First-principles data

B3LYP-D4/C-PCM run on second intermediate in the aqueous cleavage of the Si-N bond of Si(NH2)3-N(SiH3)2 (a cluster model of silicon nitride) by two HF, 3 further explicit waters, etchant at 1 mol/L, its parts already together, associative path; at this point: adduct finished: d(Si–N) for the bond to the leaving group = 1.743 Å, new Si–F bond length = 1.656 Å, entering group–reaction centre–leaving group bond angle = 110 deg
GGA-PBEsol run on SiO2 (P3121, #152), α-quartz structure, in compression along [0001], other stresses relaxed (remark: not checked against measurements; in r2SCAN an instability sets in before the peak) finished: first-peak true compressive stress of the perfect crystal = 14.7 GPa, compressive strain (L0 − L)/L0 at the stress peak = 20 %
HSE06 on r²SCAN geometries run on amorphous Ga-Zn-O with Ga:Zn = 5:1, H atom (of a hydroxyl; nearest O at 0.996 and 1.74 Å; its O has Ga at 1.90 Å (which has 4 O), Ga at 1.93 Å (5 O)) at an O vacancy holding two H (charge +2; as one H on metal and a hydroxyl; the missing O was bonded to 2 Ga and 2 Zn; nearest metals Ga at 1.8 Å, Zn at 2.2 Å, Ga at 2.3 Å, Zn at 2.5 Å and Ga at 3.2 Å) (remark: such values missed their lab check, which had only other elements; a learned potential made the glass) finished: ²H quadrupolar coupling constant (C_Q) = 0.203 MHz, asymmetry parameter η of the electric field gradient tensor = 0.07
RPBE at r²SCAN's lattice run on GaN, Cd–H complex (Cd_Ga–H_i), charge 0, Cs symmetry, local vibrational mode: the 3rd highest of 4, a bend or wag of H across its bond to N finished: harmonic vibrational frequency = 960 cm^-1
B3LYP-D4/C-PCM run on sixth intermediate in the aqueous cleavage of the Si-N bond of Si(NH2)3-NHSiH3 (a cluster model of silicon nitride) by acid hydrolysis with H3O⁺, 3 further explicit waters, etchant at 1 mol/L, associative path; at this point: adduct finished: d(Si–N) for the bond to the leaving group = 2.031 Å
PBEsol on r²SCAN geometries run on an extra La atom in amorphous ZrO2, charge +3, Fermi level at mid-gap, mean over cells' lowest sites (remark: not checked against measurements; a learned potential made the glass; this method may prefer other sites) finished: solution energy relative to bulk La = -5.88 eV, solution energy relative to a free La atom = -10.63 eV
r²SCAN run on monoclinic HfO2, Si–vacancy complex (Si_Hf–V_Hf), charge -4, C1 symmetry, local vibrational mode: the 3rd highest of 3, mainly a stretch of O-Si (remark: its lab check passed, but had no case like this; may lie within the host's longitudinal optical band) finished: ²⁸Si→³⁰Si isotope shift of the harmonic frequency for the defect's Si atom = -6.0 cm^-1, ¹⁶O → ¹⁸O isotope shift of the harmonic frequency for an O atom 1.66 Å from the defect Si atom = -28.2 cm^-1
optB88-vdW//rev-vdW-DF2 run on reaction Ti(CH3CH(CH3)O)4* + H* → Ti(CH3CH(CH3)O)3* + CH3CH(CH3)OH* on N/Ti-terminated TiN(100) (remark: the same calculation in rev-vdW-DF2 missed its lab check; the saddle is only one stage's, and another may be higher; DFT didn't follow the whole path) finished: reaction barrier referenced to the separately adsorbed reactants = 1.78 eV